Simulation summary

At the r2SCAN level, W at the Σ11 (113)[1-10] symmetric tilt grain boundary in fcc Cu (one solute atom per 0.85 nm²) (remark: this method missed its lab check) shows an E_seg at the most favorable segregation site, relative to a substitutional site in bulk Cu (negative if bound) of -0.19 eV.